First-principles data

hexagonal Ti3Ru3AsP2 (P-62m, No. 189), (20-21) face by r²SCAN+rVV10 -> work function φ 4.32 eV
orthorhombic YNbB4 (Pmmm, No. 47), (111) face by r²SCAN -> work function φ 3.67 eV